DFT results

When the (010) surface of Y6C2NTe3 (C2/m) (16.9 Å film) is calculated with HSE, the density of states N(E) averaged over approximately EF ± 0.2 eV is 0.323 states/eV per atom.

We ran HSE on the (100) face of Pt2NiCu3 (C2/m) (11.7 Å thin film) (remark: doubtful: the average over energy may be far from the value at the Fermi level itself, and can even change the other way) and found that its density of states N(E) averaged over approximately EF ± 0.2 eV is 0.381 states/eV per atom.

When the (110) face of TaIr (I41/amd) (9.6 Å thin film) is calculated with HSE, the density of states N(E) averaged over approximately EF ± 0.2 eV is 0.481 states/eV per atom.

When the (100) surface of V7Mo2 (C2/m) (9.0 Å film) is calculated with r2SCAN+D3(BJ)-ATM, the density of states N(E) averaged over approximately EF ± 0.2 eV is 1.091 states/eV per atom.